1. surface-hydroxylated m-HfO$_{2}$($\bar{1}$11) (2.3 OH_t and 2.3 OH_br per nm²), surface Hf atom (bonded to 6 O, and to N of the adsorbate; 1.8 Å below the adsorbate-free surface's top heavy atom) beside intact adsorbed NMe3, coverage 0.76 per nm²: PBEsol ΔSCF on r2SCAN+rVV10 geometries (remark: its lab check passed, but had no case like this; its calibration, in a metal, may not carry over; less sure for a transition metal in a compound) Hf 4f7/2 binding energy (referenced to the vacuum level of the adsorbate-free surface, calibrated to one measured line) 20.84 eV
2. NiSi$_{2}$ (space group Fm$\bar{3}$m, no. 225), free-standing (110) nanofilm (thickness 1.14 nm), 6 atomic layers: PBEsol on rescaled r2SCAN geometries (remark: this method missed its lab check on elements' work functions) work function 4.64 eV
3. dissociation of adsorbed HCl into adsorbed Cl and H on Mo(110) with 8.0 preadsorbed N atoms per nm², 1.12 nm² cell: RPBE//rev-vdW-DF2 (remark: an adsorbed state may be short-lived) transition-state energy relative to the adsorbed reactant 0.84 eV
4. VSi$_{2}$ (space group P6$_{2}$22, no. 180), off-center O on the V site: RPBE + defect scattering theory (remark: not checked against measurements; only the initial slope, as a whole at.% may add far less) average residual resistivity per at.% over crystal directions, dilute limit 74.4 μΩ cm per at.%
5. H + Nb(CH$_{3}$O)$_{5}$ → H$_{2}$ + Nb(CH$_{3}$O)$_{4}$(HCHO) (abstraction, gas phase): transition-state theory with Eckart tunneling on ωB97M-V//ωB97X-D3(BJ) (remark: not checked against measurements) log10(k$_{∞}$/cm³ molecule⁻¹ s⁻¹) at 100 °C -14.0, log10(k$_{∞}$/cm³ molecule⁻¹ s⁻¹) at 200 °C -13.4, log10(k$_{∞}$/cm³ molecule⁻¹ s⁻¹) at 300 °C -13.0, log10(k$_{∞}$/cm³ molecule⁻¹ s⁻¹) at 400 °C -12.6
6. thermal ALD cycle W(CH$_{3}$)$_{6}$ → purge → SiH$_{3}$CH$_{3}$ → purge for WSi$_{2}$ on Si-terminated WSi$_{2}$(112) of the tetragonal phase, doses: 10 Pa for 2 s then 100 Pa for 10 s, with 5 s purges: a mean-field microkinetic model on r2SCAN+rVV10//rev-vdW-DF2 (worse than guessing on published processes) (remark: this model missed its lab check; growth from the precursor alone may be false; the model has no sink for the precursor's carbon, so any that stays limits growth; saturation is unsure, as dense layers rebuild the surface; no growth of WSi2, with solid WC favoured; that may be false, as this functional puts deposition too far uphill) net Si atom uptake per ALD cycle at 100 °C 0.00 atoms/nm², net W atom uptake per ALD cycle at 100 °C 0.00 atoms/nm²
7. hexagonal Mg$_{2}$Ni, r2SCAN structure: HSE06 ρ₀λ product along a (constant mean free path approximation) 15.9 ×10⁻¹⁶ Ω m², ρλ along the c axis at constant λ 11.0 ×10⁻¹⁶ Ω m², resistivity-mean free path product ρλ in the constant-λ approximation (from the orientationally averaged conductivity) 13.8 ×10⁻¹⁶ Ω m²
8. a free-standing (101) film of 8 cation layers cut from polar orthorhombic (Pca21) ZrO2, polar axis c, with 1 × (O replaced by N on the positive face and H⁺ added on the negative face) per 37 Å² cell: HSE06 on r2SCAN+rVV10 geometries (remark: not checked against measurements; sensitive to the arrangement of H; the k-mesh can miss a band edge) surface ionization energy at the positive end of the polarization 6.53 eV, ionization energy of the negative polar surface 5.99 eV, electron affinity of the positive polar surface 2.17 eV, electron affinity of the negative polar surface 1.62 eV, theoretical VBM–CBM gap (counting any surface states) 4.4 eV
9. decomposition of the NH adsorbate to H and N adatoms on rhodium (211): rev-vdW-DF2 N-H bond length in the transition state (breaking bond) 1.46 Å, ν$_{imag}$ of the transition state (magnitude, slab frozen) 1150 cm^-1, Q$_{ads}$^TS (Bader, net) -0.57 e, ZPE correction to the forward barrier -0.16 eV
10. adlayer of HfCp on Hf/N-terminated HfN(100), 1.03 nm² cell: r2SCAN+rVV10//rev-vdW-DF2 (remark: not checked against measurements; the program warned about an electronic state; may be too high, as it was run without spin) average formation energy per adsorbed species at 4.9 per square nanometre, referred to solid hafnium and the gases CH$_{4}$ and H$_{2}$ 5.08 eV
11. bcc W(110) roughened by a compact island of about half a monolayer of its own atoms, 114 Å² surface cell: PBEsol + Boltzmann transport (remark: the same calculation in r2SCAN missed its lab check) diffusivity of surface scattering, 1 - p (0 if perfectly specular) 0.732, current-direction-averaged slope of film resistivity versus inverse thickness per surface, thick-film limit 9.82 μΩ cm nm, excess resistivity × film thickness per surface, thick-film limit, for current flow along [001] 12.05 μΩ cm nm, excess resistivity × film thickness per surface, thick-film limit, for current flow along [1$\bar{1}$0] 7.59 μΩ cm nm
12. (33$\bar{6}$1) twin grain boundary in WC-structured MoP: r2SCAN (remark: not checked against measurements) grain boundary energy (γ$_{gb}$) 1.977 J/m², V$_{exc}$ per unit area 0.30 Å
13. gas-phase dissociation AlHMeCl⁻ → AlHMe⁻ + Cl: ωB97M-V//ωB97X-D3(BJ) (remark: not checked against measurements) dissociation energy D_0 4.65 eV
14. the aqueous cleavage of the Si-N bond of Si(NH2)2(OH)-NHSiH3 (a cluster model of silicon nitride) by HF with acetic acid, 3 further explicit waters, etchant at 1 mol/L, its parts already together, associative path: r2SCAN-D4/SMD//B3LYP-D4 (remark: this method missed its lab check; probably overstates the barrier, as another protonated group would leave first; a lower path may exist; ωB97M-V's Si-N barriers are far below those from measured etch rates) ΔG‡(25 °C, largest rise from reactants or any earlier minimum, incl. off-path) 51.4 kJ/mol, log10 of the Eyring rate constant per bond (s⁻¹) at 25 °C and 1 M preassociated etchant 3.8
15. TaC (space group Fm$\bar{3}$m, no. 225), O at a vacancy trap on the C sublattice, O next to 6 Ta: r2SCAN O Bader charge -1.43 e, O Bader volume 11.0 Å³
16. (2×1) Si(100) with Cl on every dimer atom, one each, etch step (*Ge)(*Si)SiCl2 + HCl(g) → (*Si)SiCl3 + *GeH (HCl breaking the Si-Ge back bond; once the site has reacted with 1 Cl2; Ge in place of one of the site's Si neighbours), 1.18 nm² cell: r2SCAN+rVV10 (remark: not checked against measurements; includes the strain of a crowded layer) E$_{ads}$ before reaction (negative = bound) -0.11 eV, ΔE$_{rxn}$ (separated reactants → product) -0.95 eV
17. clean (0001) surface of ruthenium, reaction [C5H14NSi]* + RuCp2 → C5H5* + [C5H14NSi]Ru(C5H5)* (RuCp2 = bis(cyclopentadienyl)ruthenium) at a full inhibitor layer of (dimethylamino)trimethylsilane (bound by SiMe3(NMe2) → SiC5H14N* + ½ H2; 1.9 per nm²), 1.57 nm² cell, gas at 10 Pa: transition-state theory on r2SCAN+rVV10 (remark: not checked against measurements; from a constrained structure, not a true saddle; with estimated vibrations) base-10 logarithm of the Arrhenius A factor for reaction from the adsorbed precursor state in s⁻¹ at 250 °C 12.1, log10 of the forward rate constant from the adsorbed state (s⁻¹) at 250 °C -18.7
18. the reaction CH3NC(CH3)(O)NCH3* → CH3NC(CH3)O* + CH3N* on Ir(111): rev-vdW-DF2 (remark: this method missed its lab check) transition-state energy relative to the adsorbed reactant 0.33 eV
19. gaseous CrI, name: chromium monoiodide: ωB97M-V without VV10//ωB97X-D3(BJ) dipole moment 5.99 D
20. S + As system (two neutral atoms in free space), lowest electronic state found, relative to the separate atoms: scalar-relativistic PBE0 (remark: not checked against measurements) interaction energy at a separation of 1.1 Å 57.09 eV, interaction energy at a separation of 1.2 Å 35.79 eV, interaction energy at a separation of 1.3 Å 21.16 eV, interaction energy at a separation of 1.4 Å 11.32 eV, interaction energy at a separation of 1.5 Å 4.890 eV, interaction energy at a separation of 1.6 Å 0.811 eV
21. amorphous form of AlOF, reaction Al(C2H5)3* → Al vacancy + Al(C2H5)3(g) at a top Al atom (originally bonded to 4 F and 2 O), in a rebuilt form of the surface, 1.39 nm² cell: HSE06-D3(BJ)//r2SCAN+rVV10 (remark: not checked against measurements; a state may be metastable; one site of one small amorphous model) energy cost of releasing the etch product from the surface into the gas phase 2.06 eV
22. zb-Ga$_{0.75}$Sc$_{0.25}$N:Y with Y on 12.5% of cation sites, stress-free, one quasi-random Ga30Sc12Y6N48 cell: r2SCAN+rVV10 effective coordination number of Ga 4.0, d$_{mean}$(Ga), bond length 1.970 Å, effective coordination number of Sc 4.0, d$_{mean}$(Sc), bond length 2.079 Å, effective coordination number of Y 4.0, d$_{mean}$(Y), bond length 2.215 Å
23. Hf-substituted ZnO (P63mc, Zn-site dopant fraction 6.25%, dopant concentration 2.6×10²¹ cm⁻³), periodic array of neutral dopants, at the undoped r2SCAN lattice: r2SCAN (remark: not checked against measurements) mean Δa/a$_{0}$ (free cell) 1.214 %, (c − c₀)/c₀ expected on cell optimisation 0.579 %, lattice strain ε$_{⊥c}$ for an unconstrained cell 1.531 %, dopant lattice expansion coefficient β = (Δa/a)/N 4.59 Å³, theoretical strain-only band gap change ΔE$_{g}$ on doping -0.042 eV
24. B substituting for Si at the Σ3 (112)[1-10] symmetric tilt grain boundary in fluorite CoSi2, 0.96 solute atoms per nm²: r2SCAN (remark: not checked against measurements) segregation energy from the same sort of site in bulk CoSi$_{2}$ (negative if bound) at the most stable site -0.94 eV